Compound & Symmetry & System & Theory & M$_{tot}$ per cell [Bohr magnetons] & Largest on-site spin moment [Bohr magnetons] \\
\hline
Sc7CoBr12 & R-3 & Hf substituting for Sc (next to 5 Br and 1 Co), 7.14% Hf & vdW-DF2 & 1.006 & 0.413 \\